Calculated properties

formula	space group	method	result
Cs1 Cu1 H6 Ni1	P312, No. 149	r2SCAN+SOC	spin splitting of the valence band 23 meV; valence-band spin-splitting strength α_v 0.14 eV Å; spin splitting Δ_CB 19 meV
Ir2 La1 Mg2	I4/mmm, No. 139	r²SCAN	imaginary dielectric function ε_2 (interband only) at 0.5 eV 17; imaginary dielectric function ε_2 (interband only) at 0.75 eV 23; imaginary dielectric function ε_2 (interband only) at 1 eV 21; imaginary dielectric function ε_2 (interband only) at 1.25 eV 23; imaginary dielectric function ε_2 (interband only) at 1.5 eV 25; imaginary dielectric function ε_2 (interband only) at 2 eV 26
K3 Li1 Pa2 Se6	C2/m, No. 12	r2SCAN+rVV10	m_e* 13.00 m0
YAl3Ge3	R-3	r²SCAN	density of states at the Fermi energy 0.11 per eV per atom
C12H17NOZn	P-1	r2SCAN+rVV10	second-order elastic constant C44 9.6 GPa; second-order elastic constant C55 5.2 GPa; second-order elastic constant C66 4.7 GPa; second-order elastic constant C14 -0.4 GPa; second-order elastic constant C15 -2.1 GPa; second-order elastic constant C16 0.8 GPa
Li7 O6 Rh1	R3, No. 146	r²SCAN	atomic volume 8.8 A^3/atom
Pd1 Ru1 Sc1 Zr1	F-43m, No. 216	r²SCAN	unscreened Drude plasma energy 5.23 eV; lowest plasmon frequency 11.20 eV; Q_LSP (−ε′/ε″) at 633 nm 0.08; solar absorptance of an opaque sample 42 %; T_lum (film thickness 10 nm) 32 %; mean imaginary part of the interband dielectric function from 800 to 2500 nm 31
Sc3RuPd2Ge3	Amm2	r²SCAN	CIELAB lightness L* 74; color coordinate a* 2; b* value 1; CIE 1976 a,b chroma 2